Calculated properties

crystal, space group, functional, result
LaYCuAg, #216, r²SCAN, unscreened plasma energy of free electrons 4.77 eV; lowest plasmon 4.98 eV; width of clear window above plasmon 0.00 eV; plasmonic quality −ε1/ε2 at 633 nm 0.59; sunlight absorbed by an opaque piece 41 %; daylight through a 10 nm film 49 %
Y3CSb, Cmmm, r²SCAN, unscreened plasma energy of free electrons 2.86 eV; least unscreened plasma energy over polarisations 2.53 eV; lowest plasmon 14.99 eV; sunlight absorbed by an opaque piece 58 %; daylight through a 10 nm film 40 %; width of hyperbolic range 0.00 eV
PtAg₃, #123, r²SCAN, unscreened plasma energy of free electrons 7.26 eV; least unscreened plasma energy over polarisations 6.45 eV; plasmonic quality −ε1/ε2 at 633 nm 0.77; sunlight absorbed by an opaque piece 27 %; daylight through a 10 nm film 34 %; width of hyperbolic range 0.00 eV
CaY2Sn9, P4/mmm, r²SCAN, unscreened plasma energy of free electrons 6.54 eV; least unscreened plasma energy over polarisations 6.44 eV; lowest plasmon 13.66 eV; plasmonic quality −ε1/ε2 at 633 nm 0.97; sunlight absorbed by an opaque piece 22 %; daylight through a 10 nm film 17 %
Nb6AlSn, Pm-3, r²SCAN, unscreened plasma energy of free electrons 3.77 eV; lowest plasmon 19.08 eV; sunlight absorbed by an opaque piece 38 %; daylight through a 10 nm film 19 %; mean interband ε2 from 800 to 2500 nm 46
Sr₄Pd₂Al₃, #12, r²SCAN, unscreened plasma energy of free electrons 3.16 eV; least unscreened plasma energy over polarisations 2.34 eV; lowest plasmon 8.88 eV; plasmonic quality −ε1/ε2 at 633 nm 0.83; sunlight absorbed by an opaque piece 38 %; daylight through a 10 nm film 45 %
Mn₂FeNiN, #123, r²SCAN, unscreened plasma energy of free electrons 3.47 eV; least unscreened plasma energy over polarisations 3.31 eV; lowest plasmon 13.35 eV; sunlight absorbed by an opaque piece 50 %; daylight through a 10 nm film 26 %; width of hyperbolic range 0.00 eV
LaRu₂Ga₂B, #123, r²SCAN, unscreened plasma energy of free electrons 2.71 eV; lowest plasmon 14.93 eV; sunlight absorbed by an opaque piece 50 %; daylight through a 10 nm film 32 %; width of hyperbolic range 0.00 eV; mean interband ε2 from 800 to 2500 nm 33
L10 MnAl, -, r²SCAN, unscreened plasma energy of free electrons 4.11 eV; least unscreened plasma energy over polarisations 3.27 eV; lowest plasmon 17.48 eV; plasmonic quality −ε1/ε2 at 633 nm 0.01; sunlight absorbed by an opaque piece 44 %; daylight through a 10 nm film 28 %
YMgPt2Ga4, Amm2, r²SCAN, unscreened plasma energy of free electrons 4.92 eV; least unscreened plasma energy over polarisations 4.41 eV; lowest plasmon 14.67 eV; plasmonic quality −ε1/ε2 at 633 nm 0.02; sunlight absorbed by an opaque piece 39 %; daylight through a 10 nm film 24 %
Zr₅Ge₃, #140, r²SCAN, unscreened plasma energy of free electrons 2.56 eV; least unscreened plasma energy over polarisations 1.76 eV; lowest plasmon 17.41 eV; sunlight absorbed by an opaque piece 48 %; daylight through a 10 nm film 27 %; width of hyperbolic range 0.00 eV
ScRhAl, #189, r²SCAN, unscreened plasma energy of free electrons 3.57 eV; least unscreened plasma energy over polarisations 2.85 eV; lowest plasmon 15.04 eV; plasmonic quality −ε1/ε2 at 633 nm 0.11; sunlight absorbed by an opaque piece 39 %; daylight through a 10 nm film 27 %